Calculated properties

Calculations on Sr₂RuSbO₆ (No. 14) with r2SCAN shifted to the HSE06 gap yield a refractive index at 589 nm for light polarized along c of 2.28, a refractive index at 589 nm normal to the bc plane of 2.68 and a refractive index nb at 589 nm of 3.03.

With r2SCAN+rVV10 shifted to the HSE06 gap, we obtain for SBr4 (Ama2) a RI at 589 nm (along a) of 3.39, a refractive index nb at 589 nm of 2.78 and a refractive index at 589 nm for light polarized along c of 2.51.

Calculations on RbK₂SbCl₆ (No. 146) with r2SCAN+rVV10 shifted to the HSE06 gap yield a refractive index at 589 nm (E ⊥ c) of 1.80 and a refractive index at 589 nm for light polarized along c of 1.78.

Calculations on LiSrNb2O6F (I-4m2) with r2SCAN shifted to the HSE06 gap yield a refractive index at 589 nm (E ⊥ c) of 2.00 and a refractive index at 589 nm for light polarized along c of 1.97.

With r2SCAN shifted to the HSE06 gap, we obtain for LiCe₂CuO₂Te₂ (No. 115) a refractive index at 589 nm (E ⊥ c) of 2.57 and a refractive index at 589 nm for light polarized along c of 2.52.

With r2SCAN shifted to the HSE06 gap, we obtain for Ba₂PoO₅ (No. 15) a refractive index nb at 589 nm of 2.12, a refractive index at 589 nm at 22° to the c axis of 2.14 and a n (λ = 589 nm, E at 56° to a) of 2.15.

Calculations on C20H24 (R-3) with r2SCAN+rVV10 shifted to the HSE06 gap yield a refractive index at 589 nm (E ⊥ c) of 1.75 and a refractive index at 589 nm for light polarized along c of 1.80.

Calculations on C₁₆H₃₂CoN₂O₁₆P₄ (No. 2) with r2SCAN+rVV10 shifted to the HSE06 gap yield a refractive index for 589 nm light polarised at an angle of 30° to the b-axis of 1.48, a refractive index at 589 nm for light polarized along c of 1.58 and a n (λ = 589 nm, E at 46° to a) of 1.60.

With r2SCAN+rVV10 shifted to the HSE06 gap, we obtain for C₆H₁₂ClNO₃ (No. 4) a refractive index nearly perpendicular to (100) at a wavelength of 589 nm of 1.60, a refractive index nb at 589 nm of 1.61 and a refractive index at 589 nm at 5° to the c axis of 1.68.

Calculations on CsAuCl₂ (No. 166) with r2SCAN+rVV10 shifted to the HSE06 gap yield a refractive index at 589 nm (E ⊥ c) of 1.53 and a refractive index at 589 nm for light polarized along c of 1.68.

Calculations on K₅CrCl₈ (No. 65) with r2SCAN+U+rVV10 shifted to the HSE06 gap yield a RI at 589 nm (along a) of 1.58, a refractive index nb at 589 nm of 1.58 and a refractive index at 589 nm for light polarized along c of 1.59.

With r2SCAN+rVV10 shifted to the HSE06 gap, we obtain for Cs2PdBr3Cl (Amm2) a RI at 589 nm (along a) of 1.64, a refractive index nb at 589 nm of 1.90 and a refractive index at 589 nm for light polarized along c of 1.86.

With r2SCAN+rVV10 shifted to the HSE06 gap, we obtain for CsTl2NbS4 (I-42m) a refractive index at 589 nm (E ⊥ c) of 2.68 and a refractive index at 589 nm for light polarized along c of 2.40.

Calculations on TlMnCr₂O₈ (No. 12) with r2SCAN+U shifted to the HSE06 gap yield a n (λ = 589 nm, E at 8° to a) of 2.17, a refractive index at 589 nm nearly normal to the ab plane of 2.27 and a refractive index nb at 589 nm of 2.31.

Calculations on C₃H₆Cl₄CuN₂O (No. 14) with r2SCAN+rVV10 shifted to the HSE06 gap yield a refractive index at 589 nm at 26° to the c axis of 1.66, a refractive index nb at 589 nm of 1.78 and a n (λ = 589 nm, E at 34° to a) of 1.84.

With r2SCAN+U+rVV10 shifted to the HSE06 gap, we obtain for NiTcI₆ (No. 162) a refractive index at 589 nm (E ⊥ c) of 3.56 and a refractive index at 589 nm for light polarized along c of 4.56.

Calculations on C₁₄H₁₁NO₂S (No. 2) with r2SCAN+rVV10 shifted to the HSE06 gap yield a refractive index at 589 nm at 46° to the c axis of 1.76, a n (λ = 589 nm, E at 46° to a) of 1.78 and a refractive index at 589 nm for light polarized in a second direction, also 46° from a of 1.99.

Calculations on Cu₂Cd₃P₁₀ (No. 160) with r2SCAN shifted to the HSE06 gap yield a refractive index at 589 nm (E ⊥ c) of 4.07 and a refractive index at 589 nm for light polarized along c of 4.10.

With r2SCAN+U shifted to the HSE06 gap, we obtain for KW₃Cl₉ (No. 162) a refractive index at 589 nm (E ⊥ c) of 2.38 and a refractive index at 589 nm for light polarized along c of 2.37.

With r2SCAN+rVV10 shifted to the HSE06 gap, we obtain for Sr₃S₂I₂ (No. 12) a n (λ = 589 nm, E at 29° to a) of 2.01, a refractive index nb at 589 nm of 2.02 and a refractive index at 589 nm at 21° to the c axis of 2.02.

Calculations on BaSr₂F₆ (No. 139) with r2SCAN shifted to the HSE06 gap yield a refractive index at 589 nm (E ⊥ c) of 1.48 and a refractive index at 589 nm for light polarized along c of 1.49.

With r2SCAN+rVV10 shifted to the HSE06 gap, we obtain for C₂₄H₂₀Mn₃N₁₀O₁₀ (No. 2) a n (λ = 589 nm, E at 24° to a) of 1.59, a refractive index for 589 nm light polarised at an angle of 34° to the b-axis of 1.84 and a refractive index at 589 nm at 59° to the c axis of 2.06.

Calculations on KAu₃SeS (No. 156) with r2SCAN+rVV10 shifted to the HSE06 gap yield a refractive index at 589 nm (E ⊥ c) of 3.22 and a refractive index at 589 nm for light polarized along c of 2.73.

With r2SCAN+U shifted to the HSE06 gap, we obtain for Sr₂BiFeO₆ (No. 14) a n (λ = 589 nm, E at 6° to a) of 2.48, a refractive index nb at 589 nm of 2.49 and a refractive index at 589 nm nearly normal to the ab plane of 2.60.